Simulation summary

Q: What does transition-state theory on HSE06-D3(BJ)//r²SCAN+rVV10 give for Mo(CO)6 adsorbed on α-cristobalite SiO2(101) with 4.9 Cl per nm² (1.63 nm² cell, gas at 10 Pa) (remark: not checked against measurements)?
A: The lg θeq for molecular adsorption at 250 °C, with no reactions considered is -8.6.

Task: estimate the transition-state theory on optB88-vdW//r²SCAN+rVV10 result for tricarbonyl(trimethylenemethane)ruthenium adsorbed on a full inhibitor layer of acetic acid (bound by AcOH → C2H3O2* + ½ H2; 7.4 per nm²), less one molecule per cell, on bare W(110) (1.48 nm² cell, gas at 10 Pa) (remark: not checked against measurements; with estimated vibrations).
Answer: lg θeq for molecular adsorption at 250 °C, with no reactions considered -10.5

Task: estimate the transition-state theory on optB88-vdW//r²SCAN+rVV10 result for MoO2Cl2 adsorbed on a full inhibitor layer of butanethiol (bound by BuSH → C4H9S* + ½ H2; 6.1 per nm²) on bare (111) face of copper (1.48 nm² cell, gas at 10 Pa) (remark: not checked against measurements; with estimated vibrations).
Answer: lg θeq for molecular adsorption at 400 °C, with no reactions considered -8.5

Task: estimate the transition-state theory on optB88-vdW//r²SCAN+rVV10 result for bis(ethylcyclopentadienyl)ruthenium adsorbed on a full inhibitor layer of butylamine (bound by BuNH2 → C4H11N*; 1.7 per nm²) on amorphous Si3N4 with 4.3 NH2 and 4.3 NH per nm² (1.16 nm² cell, gas at 10 Pa) (remark: not checked against measurements; one patch of a glass that a learned potential made; the reference layer relaxed to a lower form; the slab has a lower form; with estimated vibrations).
Answer: lg θeq for molecular adsorption at 250 °C, with no reactions considered -2.0

Q: What does transition-state theory on rev-vdW-DF2//r²SCAN+rVV10 give for GaCl3 adsorbed on a full inhibitor layer of aniline (bound by aniline → C6H6N* + ½ H2; 2.6 per nm²), less one molecule per cell, on bare (110) face of molybdenum (1.54 nm² cell, gas at 10 Pa) (remark: not checked against measurements; with estimated vibrations)?
A: The lg θeq for molecular adsorption at 250 °C, with no reactions considered is -0.1.

Task: estimate the transition-state theory on rev-vdW-DF2//r²SCAN+rVV10 result for tricarbonyl(trimethylenemethane)ruthenium adsorbed on a full inhibitor layer of 3-hexyne (bound by hexyne → C6H9* + ½ H2; 2.8 per nm²), less one molecule per cell, on bare TiN(100) surface (1.78 nm² cell, gas at 10 Pa) (remark: not checked against measurements; its electronic state is in doubt; with estimated vibrations).
Answer: lg θeq for molecular adsorption at 250 °C, with no reactions considered -8.8

Q: What does transition-state theory on r²SCAN+rVV10 give for RuO4 adsorbed on a full inhibitor layer of acetic acid (bound by AcOH → C2H3O2* + ½ H2; 7.6 per nm²), less one molecule per cell, on bare Ru(0001) (1.57 nm² cell, gas at 10 Pa) (remark: not checked against measurements; with estimated vibrations)?
A: The lg θeq for molecular adsorption at 250 °C, with no reactions considered is 0.0.

Task: estimate the transition-state theory on r²SCAN+rVV10 result for MoO2Cl2 adsorbed on a full inhibitor layer of butyl(dimethylamino)dimethylsilane (bound by SiMe2(nBu)(NMe2) + H* → SiC6H15* + C2H7N; 2.7 per nm²) on amorphous Al2O3 with 7.2×10¹⁴ OH/cm² (1.11 nm² cell, gas at 10 Pa) (remark: not checked against measurements; one patch of a glass that a learned potential made; the slab has a lower form; with estimated vibrations).
Answer: lg θeq for molecular adsorption at 400 °C, with no reactions considered -9.8

Task: estimate the transition-state theory on r²SCAN+rVV10 result for bis(cyclopentadienyl)dimethylhafnium adsorbed on a full inhibitor layer of aniline (bound by aniline + OH* → C6H6N* + H2O; 4.2 per nm²) on amorphous HfO2 with 6.7 OH per nm² (1.19 nm² cell, gas at 10 Pa) (remark: not checked against measurements; one patch of a glass that a learned potential made; with estimated vibrations).
Answer: lg θeq for molecular adsorption at 250 °C, with no reactions considered -8.3

Task: estimate the transition-state theory on HSE06-D3(BJ)//r²SCAN+rVV10 result for tricarbonyl(trimethylenemethane)ruthenium adsorbed on a full inhibitor layer of acetic acid (bound by AcOH + OH* → C2H3O2* + H2O; 3.9 per nm²), less one molecule per cell, on amorphous Ta2O5 with 4.7 OH per nm² (1.27 nm² cell, gas at 10 Pa) (remark: not checked against measurements; one patch of a glass that a learned potential made; the slab has a lower form; with estimated vibrations).
Answer: lg θeq for molecular adsorption at 250 °C, with no reactions considered -2.4

Task: estimate the transition-state theory on rev-vdW-DF2//r²SCAN+rVV10 result for dicarbonyl(cyclopentadienyl)(ethyl)ruthenium adsorbed on model native oxide of W: a-WO3, 4.1 OH nm⁻² (1.46 nm² cell, gas at 10 Pa) (remark: not checked against measurements; one patch of a glass that a learned potential made).
Answer: lg θeq for molecular adsorption at 250 °C, with no reactions considered -8.8

Q: What does transition-state theory on rev-vdW-DF2//r²SCAN+rVV10 give for MoOCl4 adsorbed on bare (0001) face of cobalt (0.84 nm² cell, gas at 10 Pa) (remark: this method missed its lab check on desorption; the adsorbed molecule has a nearly broken bond)?
A: The lg θeq for molecular adsorption at 250 °C, with no reactions considered is 0.0.